{"formula": "CaGe2P2", "sg": "R-3m", "xc": "r2SCAN+rVV10", "ρ_calc [g/cm^3]": 4.02, "cohesive energy E_c [eV per atom]": 3.99, "DOS at E_F [per eV per atom]": 0.068}
{"formula": "Cd2 Hg1 S2 Se1", "sg": "P3m1, No. 156", "xc": "hybrid DFT (HSE06)", "calculated bandgap energy [eV]": 0.92}
{"formula": "Ba1 Cu2 Se2 Sn1 Te2", "sg": "P3_121, No. 152", "case": "temperature: 600, bands: hse06, carriers: electrons, doping: 19", "xc": "AMSET without the carriers' screening of phonons (r2SCAN's bands fitted to HSE06's, with spin-orbit coupling)", "thermoelectric power from AMSET for 10¹⁹ electrons/cm³ at 600 K [uV/K]": -371, "maximum n-type power factor at 600 K (AMSET) [μW/(cm K²)]": 12.5, "peak n-type thermoelectric power factor S²σ at 600 K along the most favorable axis, from AMSET [μW/(cm K²)]": 14.5, "AMSET peak σS² along the most favourable axis divided by σS² along the least favourable axis at equal n-type doping and 600 K": 1.7, "maximum figure of merit zT under electron doping at 600 K using an assumed lattice thermal conductivity": 0.59}
{"formula": "Mg7 N16 Ti9", "sg": "R-3m, No. 166", "xc": "DFT (r2SCAN)", "minimum directional plasma frequency [eV]": 1.77, "maximum directional plasma frequency ω_p,max [eV]": 3.02, "ω_p (E ∥ a) [eV]": 3.02, "b-axis plasma energy ħω_p [eV]": 3.02, "ħω_p,c [eV]": 1.77, "square root of the Fermi-surface average of v_F² [10⁵ m/s]": 4.17}
{"formula": "TlTbF4", "sg": "P3m1", "case": "(01-11) surface", "xc": "DFT (r2SCAN)", "surface energy σ [J m-2]": 0.41}
{"formula": "In4 S4 Se1", "sg": "I4/m, No. 87", "xc": "DFT (PBEsol)", "enthalpy of formation [eV per atom]": -0.50}
{"formula": "F3 Ge5 Li13 Ni6 O21", "sg": "Cm, No. 8", "xc": "DFT (r2SCAN)", "calculated minimum direct energy gap [eV]": 2.66}
{"formula": "Mg2 S1 Se1", "sg": "P4/mmm, No. 123", "case": "bands: hse06, direction: slowest, kelvin: 600, field: 100, length: 50", "xc": "ensemble Monte Carlo (on r2SCAN's valleys corrected by HSE06)", "drift velocity of electrons at 100 kV/cm and 600 K, in the slowest direction [10⁷ cm/s]": 0.48, "mean energy of electrons at 100 kV/cm and 600 K, in the slowest direction [eV]": 0.119, "mean velocity of electrons over their first 50 nm at 100 kV/cm and 600 K, in the slowest direction [10⁷ cm/s]": 0.45, "electron mobility along the field by Monte Carlo at 600 K, in the slowest direction [cm²/(V s)]": 50}